DFT results

Crystal; Symmetry; Case; Method; Remark; Static ε_r
orthorhombic MgCdSeTe; I212121; -; r²SCAN; -; 8.6
rhombohedral Cs3PS3; R3m; -; r²SCAN; -; 8.8
tetragonal Ba3SiO5 (tribarium silicate); I4/mcm; -; r²SCAN; -; 22.8
monoclinic Na4CsH5; C2/m; -; GGA-PBEsol; -; 10.9
tetragonal PtCs2F4Cl2; I4/mmm; uniaxial strain ∥ [001]: +2%, transverse dimensions constant; r²SCAN; -; 6.2
triclinic ZnMg5TeS2Se3; P1; -; r²SCAN; -; 7.3
monoclinic Cu2SiS3; Cc; uniaxial strain ε = +2.4% along [001]; r²SCAN; -; 10.1
triclinic TaAg2PO6; P-1; -; r²SCAN; -; 12.8
rhombohedral CdPbAgNaCl6; R3; -; GGA-PBEsol; -; 11.4
orthorhombic Ca2SrSSe2; Immm; -; r²SCAN; -; 11.2
orthorhombic Ga5P3As2; Imm2; -; GGA-PBEsol; doubtful; 13.9
hexagonal GaAlCu2O4; P-6m2; 2/2 SL; GGA-PBEsol; -; 10.0